{"compound": "K2CsTeCl", "space_group": "Cmcm", "method": "r2SCAN+rVV10", "me* along b [mₑ]": 0.36, "effective mass of electrons along the crystallographic c axis [mₑ]": 0.37, "electron effective mass me* along the a direction [mₑ]": 0.39}
{"compound": "CClF3 (chlorotrifluoromethane)", "space_group": "Cmc2_1", "method": "r2SCAN+rVV10", "EFG Vzz (C) [×10²¹ V/m²]": -1.15, "ηQ(C)": 0.02, "EFG Vzz (Cl) [×10²¹ V/m²]": 38.7, "ηQ(Cl)": 0.01, "Cl quadrupolar coupling constant CQ (absolute value) [MHz]": 76.4, "highest Cl NQR frequency [MHz]": 38.2}